## hafnium diboride (P6/mmm, #191), Nb-for-Hf substitution (Nb_Hf)
DFT (r2SCAN) results
Bader charge on Nb: 1.36 e
μ(Nb): 0 Bohr magnetons
relaxation volume: -2.2 Å^3
shortest niobium-boron distance: 2.50 Å
shortest niobium-hafnium distance: 3.13 Å

## an extra Nb atom in amorphous Ti38B25N37, relaxed from the largest voids, mean over sites
DFT (r2SCAN) results
remark: a learned potential made the glass
QB(Nb), relaxed site: 1.43 e
volume of the Bader basin of Nb at its resting site: 13.0 Å^3
magnetic moment of Nb at rest (not at a saddle point): 0 Bohr magnetons
equilibrium distance between Nb and the closest atom: 2.09 Å

## Nb adatom on a free-standing 1H-MoTe₂ monolayer with a V_Te2 column vacancy (top and bottom Te of the same column missing), relaxed adsorption geometry
r²SCAN+rVV10 results
Bader charge of Nb: 0.66 e
atomic moment of niobium by Hirshfeld analysis: 0.03 Bohr magnetons
net magnetic moment (spin): 1 Bohr magnetons
distance of closest approach between Nb and Mo atoms: 2.50 Å